| compound | symmetry | system | method | remark | result |
|---|---|---|---|---|---|
| LaMnTiSn2 | I-4m2, #119 | - | DFT (r2SCAN) | doubtful | incompressibility 71 GPa |
| Cd6S5Se | R3m, #160 | at a pressure of 0.5 GPa | BLYP+D3(BJ) | - | calculated VBM–CBM gap 0.9 eV |